| Crystal | Symmetry | System | Functional | Volume per atom [Å³/atom] |
|---|---|---|---|---|
| TaW3Mo4 | Pmmm | +0.75% biaxial strain in the (100) plane | PBEsol | 15.9 |
| HfPt₂Ni | I4/mmm, #139 | - | SevenNet-l3i5 (machine-learned potential) | 15.5 |